As2 Fe1 Na1 O6 (R3, rhombohedral) was studied in v2-sregTM (remark: not the ground state), where its calculated band gap equals 0.8 eV. the Sc-Co-Cu-Ga compound Sc₄CoCu₂Ga (R3̄m, rhombohedral) (under biaxial strain of +1.2% in the (101̄0) plane) was studied in SG4, where its calculated band gap equals 0.0 eV. Within revTPSS, the Nb-Mo-Ru compound Nb₃MoRu₂ (P4/mmm, tetragonal) (under biaxial strain of +2% in the (001) plane) is found to have a calculated band gap of 0.0 eV. An ultrathin sheet of B3 Ga1 N2 P2 (uniaxial strain ε_yy = +1%, y in-plane and ⊥ shortest lattice vector) was studied in DFT (r2SCAN), where its calculated band gap equals 1.9 eV. Within hybrid DFT (HSE06), Al4NPAs2 (P-4m2) is found to have a calculated band gap of 1.4 eV. Within hybrid DFT (HSE06), InAl5SbAs5 (P3m1) (at 2 GPa) is found to have a calculated band gap of 1.4 eV. Within hybrid DFT (HSE06), Na5HF4 (C2/m) (-0.5% biaxial strain in the (010) plane) is found to have a calculated band gap of 5.7 eV. Within hybrid DFT (HSE06), the calcium titanium oxide Ca₄Ti₃O₁₀ (I4/mmm, tetragonal) is found to have a calculated band gap of 3.4 eV.